Computed values

| formula | space group | case | functional | remark | result |
|---|---|---|---|---|---|
| GdRuO4 | P21/c | (001) surface, 10.8 Å film | PBEsol | not the ground state; doubtful | density of states within about 0.2 eV of the Fermi level 0.330 states/eV per atom; spin polarisation near the Fermi level 5.11 %; largest spin moment on one atom 6.843 μB |
| Hf2TaNi(110) surface | No. 123 | 11.0 Å film | r2SCAN | - | work function 4.18 eV |
| Cu2CdSnTe4 | I-42m | Pd substituting for Cd, 1 in 4 | r2SCAN | - | lattice constant a 6.207 Å; lattice constant c 12.34 Å; mean distance from the doped site to its 4 nearest neighbours 2.638 Å; change in volume per atom -1.810 % |
| NaBTiO4(100) surface | No. 82 | 4.9 Å film | HSE06 | - | theoretical smallest direct gap 5.696 eV |
| Zr2Pd2Cu2GaAl | P-4m2 | neutral Al-on-Ga antisite, 32-atom cell | PBEsol | - | density of states within about 0.4 eV of the Fermi level 0.415 states/eV per atom |
| Sr2MnO3Cl | No. 129 | - | HSE06 | doubtful | theoretical band gap 0.72 eV |
| indium orthoniobate | No. 30 | neutral native Nb interstitial (Nb_i), 24-atom cell | PBEsol | doubtful | net spin moment of the cell 0.433 μB; largest spin moment on one atom 0.109 μB |
| CoSn4 | Ccce | (010) surface, 23.0 Å film | HSE06 | doubtful | density of states within about 0.2 eV of the Fermi level 0.287 states/eV per atom |
| cinnabar-type HgSe | P3221 | Bi substituting for Hg, 1 in 12 | LDA | doubtful: it includes the strain energy of another functional's geometry | substitution energy 0.04 eV |
| Rh2Ga5 | P-1 | neutral Ga-on-Rh antisite, 28-atom cell | PBEsol | - | density of states within about 0.4 eV of the Fermi level 0.290 states/eV per atom |
| MgPt2Ni | No. 123 | - | PBEsol | - | density of states within about 0.4 eV of the Fermi level 0.938 states/eV per atom; spin polarisation near the Fermi level -13.51 %; largest spin moment on one atom 0.507 μB |
| YBiO4 | No. 15 | - | MACE-MPA-0+D3(BJ) (machine-learned potential) | - | bulk modulus 126 GPa |